Relaxed structures from a DFT study of Co on Ta's site at the 1/2⟨111⟩ 71° mixed dislocation in Ta (Im-3m)

They can include metastable forms and reference structures, such as a clean host or a free molecule. Learned potentials proposed many of the starting structures, and made any amorphous part.

The defect in the dipole's cell (CoTa413), relaxed in PBEsol with the first 231 atoms held:
414
Lattice="30.8487 0 -0.4737 1.2608 27.9065 0.4453 0 0 8.5265" pbc="T T T"
Ta 14.874 15.332 0.028
Ta 7.152 10.682 0.148
Ta 10.999 13.112 0.087
Ta 7.092 15.407 0.147
Ta 19.155 22.257 0.098
Ta 10.897 8.396 0.165
Ta 3.28 12.8 0.208
Ta 23.549 24.294 0.231
Ta 4.018 3.467 0.433
Ta 8.194 5.916 0.442
Ta 27.9 21.998 0.473
Ta 8.321 1.388 0.553
Ta 12.544 3.618 0.685
Ta 25.194 19.517 0.75
Ta 13.573 13.009 0.996
Ta 13.613 17.757 0.997
Ta 17.624 19.985 0.979
Ta 9.647 20.142 1.04
Ta 5.534 22.376 1.026
Ta 13.698 22.417 1.038
Ta 1.227 24.447 0.955
Ta 9.606 24.735 1.019
Ta 5.402 26.893 0.951
Ta 6.077 8.172 1.098
Ta 9.707 10.812 1.052
Ta 5.829 12.969 1.112
Ta 9.69 15.467 1.05
Ta 5.74 17.719 1.105
Ta 21.946 22.139 1.067
Ta 17.883 24.565 1.094
Ta 13.751 26.983 1.077
Ta 1.963 15.114 1.179
Ta 1.703 19.909 1.154
Ta 26.382 24.253 1.28
Ta 2.677 1.157 1.415
Ta 6.875 3.611 1.431
Ta 30.835 22.162 1.491
Ta 11.108 1.388 1.567
Ta 11.217 5.923 1.664
Ta 31.465 17.425 1.678
Ta 27.564 19.526 1.82
Ta 8.526 8.387 1.937
Ta 16.213 17.662 1.913
Ta 20.225 19.872 1.871
Ta 4.061 24.584 1.924
Ta 8.203 26.988 1.936
Ta 12.26 10.707 1.957
Ta 8.401 13.1 2.016
Ta 12.291 15.434 1.957
Ta 8.356 17.796 2.011
Ta 4.319 20.026 2.043
Ta 12.322 20.127 1.968
Ta 16.417 22.349 1.992
Ta 8.263 22.433 1.974
Ta 12.353 24.729 1.994
Ta 4.626 10.489 2.079
Ta 4.515 15.278 2.082
Ta 24.877 21.99 2.094
Ta 20.705 24.43 2.068
Ta 16.543 26.885 2.065
Ta 5.258 5.752 2.266
Ta 29.218 24.302 2.327
Ta 5.515 1.293 2.397
Ta 9.711 3.66 2.478
Ta 13.907 1.295 2.568
Ta 22.75 19.713 2.738
Ta 30.013 19.743 2.659
Ta 2.568 26.757 2.815
Ta 10.998 13.112 2.929
Ta 14.874 15.332 2.871
Ta 10.988 17.809 2.925
Ta 14.983 20.069 2.899
Ta 2.786 22.284 2.927
Ta 19.155 22.257 2.94
Ta 10.982 22.448 2.926
Ta 6.848 24.683 2.892
Ta 10.978 27.022 2.926
Ta 10.897 8.396 3.007
Ta 7.152 10.682 2.99
Ta 7.092 15.407 2.989
Ta 3.157 17.596 3.046
Ta 6.974 20.103 2.959
Ta 15.106 24.668 2.965
Ta 3.28 12.8 3.051
Ta 23.549 24.294 3.073
Ta 4.018 3.467 3.275
Ta 8.194 5.916 3.284
Ta 27.9 21.998 3.315
Ta 8.321 1.388 3.396
Ta 12.544 3.618 3.527
Ta 25.193 19.517 3.592
Ta 13.573 13.009 3.838
Ta 13.613 17.757 3.839
Ta 17.624 19.985 3.821
Ta 1.227 24.447 3.798
Ta 5.402 26.893 3.793
Ta 6.078 8.172 3.94
Ta 9.707 10.812 3.894
Ta 9.69 15.466 3.893
Ta 5.74 17.719 3.947
Ta 9.647 20.142 3.882
Ta 21.946 22.139 3.909
Ta 5.534 22.376 3.869
Ta 13.698 22.417 3.88
Ta 17.883 24.565 3.937
Ta 9.606 24.735 3.861
Ta 13.751 26.983 3.919
Ta 5.829 12.969 3.954
Ta 1.963 15.114 4.021
Ta 1.703 19.909 3.996
Ta 26.382 24.253 4.122
Ta 2.677 1.157 4.257
Ta 6.875 3.611 4.273
Ta 30.835 22.162 4.333
Ta 11.108 1.388 4.409
Ta 11.216 5.923 4.506
Ta 31.465 17.425 4.52
Ta 27.564 19.526 4.662
Ta 20.225 19.872 4.714
Ta 8.527 8.387 4.779
Ta 12.26 10.707 4.799
Ta 12.291 15.434 4.799
Ta 16.213 17.662 4.755
Ta 12.322 20.127 4.81
Ta 16.417 22.349 4.834
Ta 8.263 22.433 4.816
Ta 4.061 24.584 4.767
Ta 12.353 24.729 4.836
Ta 8.203 26.988 4.778
Ta 4.626 10.489 4.921
Ta 8.401 13.1 4.858
Ta 4.515 15.278 4.924
Ta 8.356 17.796 4.853
Ta 4.319 20.026 4.885
Ta 24.877 21.99 4.937
Ta 20.705 24.43 4.911
Ta 16.543 26.885 4.907
Ta 5.258 5.752 5.108
Ta 5.515 1.293 5.239
Ta 29.218 24.302 5.169
Ta 9.711 3.66 5.32
Ta 13.907 1.295 5.41
Ta 30.013 19.743 5.501
Ta 22.75 19.713 5.581
Ta 14.874 15.332 5.713
Ta 14.984 20.069 5.741
Ta 6.848 24.683 5.734
Ta 2.568 26.757 5.657
Ta 10.897 8.396 5.849
Ta 7.152 10.682 5.833
Ta 10.999 13.113 5.771
Ta 7.092 15.407 5.831
Ta 10.988 17.809 5.767
Ta 6.974 20.103 5.801
Ta 2.786 22.284 5.769
Ta 19.155 22.257 5.782
Ta 10.982 22.448 5.768
Ta 15.106 24.668 5.807
Ta 10.978 27.022 5.768
Ta 3.28 12.8 5.893
Ta 3.157 17.596 5.889
Ta 23.549 24.295 5.915
Ta 4.018 3.467 6.117
Ta 8.194 5.916 6.127
Ta 8.321 1.388 6.238
Ta 27.899 21.998 6.158
Ta 12.544 3.618 6.369
Ta 25.194 19.517 6.434
Ta 1.227 24.447 6.64
Ta 5.402 26.893 6.635
Ta 9.707 10.812 6.736
Ta 13.573 13.009 6.68
Ta 9.69 15.467 6.735
Ta 13.613 17.757 6.681
Ta 17.624 19.985 6.663
Ta 9.647 20.142 6.724
Ta 5.534 22.376 6.711
Ta 13.698 22.417 6.722
Ta 9.606 24.735 6.703
Ta 6.077 8.172 6.782
Ta 5.829 12.969 6.796
Ta 5.74 17.719 6.789
Ta 1.703 19.909 6.838
Ta 21.946 22.139 6.751
Ta 17.883 24.565 6.779
Ta 13.751 26.983 6.761
Ta 1.963 15.114 6.864
Ta 26.382 24.253 6.964
Ta 2.677 1.157 7.099
Ta 6.875 3.611 7.115
Ta 30.835 22.162 7.175
Ta 11.108 1.388 7.251
Ta 11.217 5.923 7.347
Ta 31.465 17.425 7.362
Ta 27.564 19.526 7.504
Ta 8.527 8.387 7.621
Ta 12.26 10.707 7.641
Ta 12.291 15.434 7.642
Ta 16.213 17.662 7.598
Ta 20.225 19.872 7.555
Ta 4.061 24.584 7.609
Ta 8.203 26.988 7.62
Ta 8.401 13.1 7.7
Ta 8.356 17.796 7.695
Ta 4.319 20.026 7.727
Ta 12.322 20.127 7.653
Ta 16.417 22.349 7.676
Ta 8.263 22.433 7.659
Ta 12.353 24.729 7.678
Ta 16.543 26.885 7.75
Ta 4.626 10.49 7.763
Ta 4.515 15.278 7.767
Ta 24.877 21.99 7.778
Ta 20.705 24.43 7.752
Ta 5.258 5.752 7.95
Ta 29.218 24.303 8.01
Ta 5.515 1.293 8.081
Ta 9.712 3.66 8.162
Ta 13.907 1.295 8.252
Ta 30.014 19.743 8.343
Ta 22.751 19.713 8.422
Ta 2.568 26.757 8.5
Ta 10.988 17.809 8.61
Ta 6.974 20.103 8.643
Ta 14.983 20.069 8.584
Ta 2.786 22.284 8.612
Ta 10.982 22.448 8.611
Ta 6.848 24.683 8.577
Ta 15.106 24.668 8.65
Ta 10.978 27.022 8.611
Ta 3.157 17.596 8.731
Ta 22.344 0.934 -0.167
Ta 18.218 3.352 -0.183
Ta 30.347 10.191 -0.195
Ta 30.261 14.941 -0.197
Ta 26.483 3.179 -0.095
Ta 22.409 5.515 -0.13
Ta 30.551 5.539 -0.118
Ta 26.423 7.773 -0.134
Ta 18.472 7.927 -0.053
Ta 22.49 10.136 -0.09
Ta 26.401 12.442 -0.127
Ta 22.52 14.895 -0.086
Ta 30.689 1.022 -0.035
Ta 14.783 10.53 0.033
Ta 18.664 12.705 -0.029
Ta 3.537 8.004 0.231
Ta 19.364 26.753 0.202
Ta 27.771 26.526 0.362
Ta 16.733 1.163 0.709
Ta 25.113 0.896 0.834
Ta 20.991 3.246 0.78
Ta 25.1 5.483 0.834
Ta 16.947 5.657 0.822
Ta 29.115 7.809 0.785
Ta 25.095 10.084 0.834
Ta 28.995 12.499 0.769
Ta 25.092 14.792 0.831
Ta 28.939 17.228 0.767
Ta 29.238 3.235 0.867
Ta 21.133 7.845 0.863
Ta 17.317 10.37 0.94
Ta 21.221 12.574 0.876
Ta 17.433 15.196 0.94
Ta 21.311 17.377 0.881
Ta 13.343 8.198 1.02
Ta 2.085 10.317 1.182
Ta 22.187 26.618 1.189
Ta 2.456 5.629 1.301
Ta 30.576 26.623 1.362
Ta 19.554 1.031 1.686
Ta 15.394 3.484 1.69
Ta 27.721 10.109 1.746
Ta 27.686 14.804 1.743
Ta 27.884 0.933 1.824
Ta 23.744 3.201 1.765
Ta 27.81 5.485 1.784
Ta 19.693 5.576 1.767
Ta 23.773 7.785 1.834
Ta 19.895 10.235 1.849
Ta 23.806 12.458 1.801
Ta 19.974 15.047 1.846
Ta 23.832 17.2 1.8
Ta 15.877 8.039 1.889
Ta 16.122 12.857 1.908
Ta 0.723 12.633 2.148
Ta 0.922 7.887 2.182
Ta 24.985 26.528 2.19
Ta 1.179 3.332 2.306
Ta 30.343 10.188 2.649
Ta 30.26 14.942 2.646
Ta 22.344 0.941 2.678
Ta 26.472 3.199 2.749
Ta 18.224 3.354 2.661
Ta 22.398 5.495 2.706
Ta 30.546 5.542 2.727
Ta 14.154 5.774 2.693
Ta 26.449 7.773 2.703
Ta 22.48 10.157 2.747
Ta 26.392 12.425 2.717
Ta 26.384 17.096 2.706
Ta 30.686 1.024 2.807
Ta 18.495 7.928 2.791
Ta 18.667 12.704 2.815
Ta 22.52 14.891 2.758
Ta 18.781 17.536 2.82
Ta 14.785 10.53 2.876
Ta 19.365 26.754 3.046
Ta 3.537 8.005 3.075
Ta 27.772 26.528 3.205
Ta 16.735 1.166 3.551
Ta 21.002 3.262 3.635
Ta 29.099 7.812 3.64
Ta 28.993 12.499 3.61
Ta 28.939 17.229 3.609
Ta 25.113 0.901 3.674
Ta 29.234 3.238 3.708
Ta 25.076 5.529 3.693
Ta 16.953 5.66 3.663
Ta 21.189 7.847 3.722
Ta 25.068 10.041 3.691
Ta 21.226 12.566 3.726
Ta 25.092 14.788 3.671
Ta 21.312 17.375 3.724
Ta 17.32 10.367 3.78
Ta 17.435 15.195 3.782
Ta 13.343 8.197 3.861
Ta 2.082 10.318 4.024
Ta 22.188 26.622 4.03
Ta 2.453 5.63 4.143
Ta 30.577 26.623 4.203
Ta 19.557 1.035 4.529
Ta 15.395 3.484 4.531
Ta 23.741 3.211 4.604
Ta 27.805 5.495 4.623
Ta 19.705 5.58 4.608
Co 23.774 7.784 4.626
Ta 27.714 10.105 4.585
Ta 23.801 12.454 4.641
Ta 27.686 14.805 4.586
Ta 23.832 17.199 4.641
Ta 27.885 0.933 4.667
Ta 15.876 8.04 4.732
Ta 19.902 10.24 4.687
Ta 16.123 12.857 4.749
Ta 19.977 15.043 4.688
Ta 0.917 7.888 5.025
Ta 0.724 12.632 4.99
Ta 24.985 26.53 5.032
Ta 1.178 3.332 5.147
Ta 22.345 0.939 5.52
Ta 18.224 3.356 5.503
Ta 22.436 5.561 5.537
Ta 14.155 5.772 5.534
Ta 26.375 7.776 5.536
Ta 30.343 10.189 5.491
Ta 26.393 12.43 5.547
Ta 30.26 14.94 5.487
Ta 26.383 17.096 5.548
Ta 30.687 1.025 5.649
Ta 26.474 3.195 5.578
Ta 30.546 5.541 5.568
Ta 18.49 7.93 5.618
Ta 22.511 10.099 5.582
Ta 22.521 14.891 5.6
Ta 14.786 10.53 5.718
Ta 18.666 12.706 5.658
Ta 18.782 17.537 5.662
Ta 3.538 8.004 5.917
Ta 19.364 26.753 5.888
Ta 27.77 26.529 6.047
Ta 16.737 1.165 6.393
Ta 25.113 0.902 6.516
Ta 29.233 3.237 6.549
Ta 21.004 3.266 6.463
Ta 25.112 5.464 6.524
Ta 16.952 5.66 6.504
Ta 29.094 7.81 6.469
Ta 25.103 10.104 6.523
Ta 28.991 12.497 6.452
Ta 25.093 14.788 6.513
Ta 28.938 17.228 6.451
Ta 21.109 7.846 6.552
Ta 17.321 10.367 6.622
Ta 21.226 12.562 6.56
Ta 17.434 15.197 6.623
Ta 21.311 17.375 6.565
Ta 13.344 8.198 6.703
Ta 2.083 10.317 6.866
Ta 22.187 26.621 6.872
Ta 2.454 5.631 6.985
Ta 30.576 26.624 7.045
Ta 19.557 1.036 7.372
Ta 23.735 3.202 7.442
Ta 15.394 3.483 7.372
Ta 19.698 5.569 7.447
Ta 23.772 7.786 7.421
Ta 27.72 10.103 7.424
Ta 27.689 14.81 7.428
Ta 27.888 0.929 7.51
Ta 27.814 5.492 7.463
Ta 19.894 10.241 7.526
Ta 23.799 12.46 7.481
Ta 19.976 15.041 7.531
Ta 23.831 17.2 7.483
Ta 15.872 8.04 7.574
Ta 16.123 12.857 7.591
Ta 0.724 12.632 7.831
Ta 0.915 7.887 7.868
Ta 24.985 26.528 7.873
Ta 1.179 3.332 7.989
Ta 14.151 5.772 8.377
Ta 26.384 17.098 8.391
Ta 18.781 17.536 8.504

The defect in the perfect supercell (CoTa215), relaxed in PBEsol with the first 36 atoms held:
216
Lattice="21.4369 0 -0.9474 12.0583 20.8855 0 0 0 8.5265" pbc="T T T"
Ta 8.039 9.283 0
Ta 12.058 11.603 0
Ta 24.117 13.924 0
Ta 20.097 16.244 0
Ta 10.719 9.283 0.947
Ta 6.699 11.603 0.947
Ta 18.757 13.924 0.947
Ta 22.777 16.244 0.947
Ta 9.379 6.962 1.895
Ta 9.379 11.603 1.895
Ta 21.437 13.924 1.895
Ta 21.437 18.565 1.895
Ta 8.039 9.283 2.842
Ta 12.058 11.603 2.842
Ta 24.117 13.924 2.842
Ta 20.097 16.244 2.842
Ta 10.719 9.283 3.79
Ta 6.699 11.603 3.79
Ta 18.757 13.924 3.79
Ta 22.777 16.244 3.79
Ta 9.379 6.962 4.737
Ta 9.379 11.603 4.737
Ta 21.437 13.924 4.737
Ta 21.437 18.565 4.737
Ta 8.039 9.283 5.684
Ta 12.058 11.603 5.684
Ta 24.117 13.924 5.684
Ta 20.097 16.244 5.684
Ta 10.719 9.283 6.632
Ta 6.699 11.603 6.632
Ta 18.757 13.924 6.632
Ta 22.777 16.244 6.632
Ta 9.379 6.962 7.579
Ta 9.379 11.603 7.579
Ta 21.437 13.924 7.579
Ta 21.437 18.565 7.579
Ta 21.404 0.061 -0.927
Ta 25.45 6.955 -0.946
Ta 8.036 0.001 -0.001
Ta 16.1 0.013 0.001
Ta 4 2.321 -0.001
Ta 12.066 2.321 0.005
Co 20.097 2.321 0.001
Ta 8.036 4.641 0
Ta 16.1 4.629 0
Ta 24.094 4.628 0
Ta 20.098 6.934 0
Ta 12.063 6.96 0.001
Ta 16.082 9.276 -0.004
Ta 24.113 9.275 0.004
Ta 20.098 11.597 0
Ta 16.077 13.924 0
Ta 12.057 16.255 0.002
Ta 28.14 16.252 -0.004
Ta 16.07 18.572 0.002
Ta 24.122 18.567 0
Ta 32.155 18.594 0
Ta 2.658 0.013 0.948
Ta 10.722 0.001 0.948
Ta 18.79 0.062 0.929
Ta 6.692 2.321 0.943
Ta 14.758 2.321 0.949
Ta 22.709 2.319 0.929
Ta 10.722 4.641 0.949
Ta 18.791 4.581 0.928
Ta 22.768 6.945 0.948
Ta 6.694 6.96 0.947
Ta 14.746 6.955 0.946
Ta 18.759 9.272 0.946
Ta 14.738 11.603 0.948
Ta 22.776 11.599 0.949
Ta 10.718 13.931 0.948
Ta 26.797 13.925 0.947
Ta 30.817 16.256 0.947
Ta 18.753 18.567 0.947
Ta 26.803 18.572 0.946
Ta 14.734 16.251 0.952
Ta 5.35 0.004 1.894
Ta 13.408 0.006 1.897
Ta 9.379 2.32 1.896
Ta 17.416 2.319 1.908
Ta 5.349 4.636 1.894
Ta 13.408 4.637 1.897
Ta 21.436 4.64 1.901
Ta 17.431 6.941 1.883
Ta 25.447 6.955 1.896
Ta 5.356 9.279 1.897
Ta 13.401 9.28 1.892
Ta 21.436 9.271 1.896
Ta 17.418 11.601 1.893
Ta 25.455 11.601 1.896
Ta 13.396 13.928 1.896
Ta 29.476 13.927 1.893
Ta 17.414 16.249 1.896
Ta 25.46 16.246 1.892
Ta 13.389 18.582 1.895
Ta 29.488 18.587 1.883
Ta 8.036 0.002 2.841
Ta 16.095 0.006 2.84
Ta 3.995 2.32 2.83
Ta 12.061 2.321 2.848
Ta 20.098 2.32 2.796
Ta 8.037 4.639 2.841
Ta 16.094 4.635 2.84
Ta 24.102 4.628 2.839
Ta 20.095 6.943 2.84
Ta 12.062 6.96 2.841
Ta 16.083 9.274 2.839
Ta 24.115 9.28 2.847
Ta 20.097 11.599 2.841
Ta 16.076 13.926 2.842
Ta 12.057 16.257 2.844
Ta 28.141 16.253 2.839
Ta 16.069 18.571 2.844
Ta 24.121 18.567 2.841
Ta 32.152 18.584 2.841
Ta 12.057 20.883 2.853
Ta 2.665 0.012 3.787
Ta 10.719 0 3.79
Ta 18.767 0.02 3.786
Ta 6.69 2.321 3.787
Ta 14.739 2.319 3.802
Ta 22.756 2.32 3.784
Ta 10.719 4.641 3.791
Ta 18.769 4.623 3.784
Ta 6.696 6.959 3.79
Ta 14.742 6.958 3.787
Ta 22.776 6.96 3.801
Ta 18.76 9.277 3.785
Ta 14.739 11.603 3.788
Ta 22.776 11.601 3.791
Ta 10.717 13.929 3.789
Ta 26.798 13.927 3.788
Ta 14.736 16.247 3.795
Ta 30.816 16.251 3.787
Ta 18.755 18.567 3.789
Ta 26.8 18.57 3.787
Ta 5.354 0.002 4.734
Ta 13.404 0.002 4.741
Ta 21.426 0.019 4.744
Ta 9.379 2.321 4.737
Ta 17.439 2.322 4.743
Ta 5.354 4.64 4.734
Ta 13.404 4.64 4.74
Ta 21.428 4.622 4.742
Ta 17.419 6.961 4.726
Ta 5.358 9.281 4.739
Ta 13.399 9.281 4.736
Ta 21.437 9.276 4.74
Ta 17.419 11.601 4.736
Ta 25.455 11.601 4.739
Ta 13.397 13.927 4.739
Ta 17.417 16.246 4.738
Ta 25.458 16.246 4.736
Ta 13.397 18.567 4.749
Ta 29.477 18.567 4.726
Ta 8.039 0 5.684
Ta 16.093 0.013 5.688
Ta 4.019 2.322 5.673
Ta 12.068 2.32 5.688
Ta 20.096 2.322 5.731
Ta 8.039 4.641 5.684
Ta 16.093 4.629 5.688
Ta 24.1 4.635 5.688
Ta 20.102 6.944 5.686
Ta 4.016 6.957 5.687
Ta 12.061 6.96 5.686
Ta 16.079 9.28 5.679
Ta 24.112 9.274 5.688
Ta 20.098 11.598 5.686
Ta 8.04 13.926 5.683
Ta 16.077 13.924 5.686
Ta 28.138 16.247 5.679
Ta 12.056 16.25 5.689
Ta 16.074 18.569 5.688
Ta 24.12 18.568 5.685
Ta 32.158 18.585 5.688
Ta 2.664 0.007 6.634
Ta 10.721 0.002 6.633
Ta 18.758 0.001 6.625
Ta 6.698 2.32 6.627
Ta 14.763 2.322 6.645
Ta 10.722 4.64 6.634
Ta 18.759 4.644 6.621
Ta 22.765 6.941 6.644
Ta 6.695 6.96 6.633
Ta 14.747 6.956 6.63
Ta 18.759 9.27 6.63
Ta 14.739 11.601 6.632
Ta 22.777 11.6 6.634
Ta 10.719 13.928 6.633
Ta 26.798 13.926 6.63
Ta 14.733 16.253 6.635
Ta 30.817 16.256 6.631
Ta 18.754 18.567 6.633
Ta 26.806 18.572 6.63
Ta 5.35 0.005 7.578
Ta 13.409 0.005 7.581
Ta 1.342 2.323 7.566
Ta 9.379 2.321 7.579
Ta 17.486 2.322 7.598
Ta 5.35 4.636 7.578
Ta 13.408 4.638 7.581
Ta 21.405 4.58 7.598
Ta 17.428 6.946 7.58
Ta 5.356 9.281 7.582
Ta 13.402 9.278 7.578
Ta 21.436 9.271 7.58
Ta 17.42 11.599 7.578
Ta 25.456 11.602 7.58
Ta 13.398 13.927 7.581
Ta 17.415 16.247 7.582
Ta 25.46 16.248 7.578
Ta 13.385 18.587 7.592
Ta 29.485 18.583 7.579
Ta 8.04 13.928 8.525
